Computed values

rhombohedral Al4Ni3Pt [R3, #146], Ga_Al defect (next to 6 Al, 6 Ni and 1 Pt), x_Ga = 25% by DFT (PBEsol) → average DOS within approximately ±0.4 eV of the Fermi level 0.267 states/eV per atom
trigonal ordered PbSi0.25Ge1.75 [P3m1, #156] by DFT (PBE) → average DOS within approximately ±0.4 eV of the Fermi level 0.229 states/eV per atom, PbGe2–PbSi2 mixing energy (P-6m2 endmembers as reference) 2.336 meV atom⁻¹
orthorhombic ordered TaSi0.5Ge0.5 [Pmm2, #25] by DFT (PBEsol) → average DOS within approximately ±0.4 eV of the Fermi level 0.383 states/eV per atom
ThCr2Si2-type As2LaPd2, Au_Pd defect, 1 out of 10 by optB88-vdW → average DOS within approximately ±0.4 eV of the Fermi level 0.366 states/eV per atom
hexagonal ordered Ta0.25Nb0.75N [P-6m2, #187], O_N defect (next to 3 Nb and 3 Ta), 1 out of 16 by WC → average DOS within approximately ±0.4 eV of the Fermi level 0.174 states/eV per atom
Th2SbN2 [I4/mmm], under -2% of biaxial strain in the (001) plane by r2SCAN+SOC → average DOS within approximately ±0.4 eV of the Fermi level 0.215 states/eV per atom
hexagonal Al3GaGe4Sr4 [P-6m2, #187] by PBEsol+D3(BJ) → average DOS within approximately ±0.4 eV of the Fermi level 0.417 states/eV per atom
hexagonal magnesium tin nitride [P-6m2, #187] by r2SCAN meta-GGA → average DOS within approximately ±0.4 eV of the Fermi level 0.031 states/eV per atom